Computed values

O vacancy with added N near the amorphous Al2O3/amorphous In3GaZn2O8 interface, within non-crystalline In3GaZn2O8, 0.6 Å from interface no. 2 | TASK (remark: one site in one model; shallow levels aren't counted; includes a wider rearrangement of the stack) | equilibrium trap charge state with E_F at E_v of a-In3GaZn2O8: 3 e | thermodynamically stable charge state for E_F at the a-In3GaZn2O8 CBM: -1 e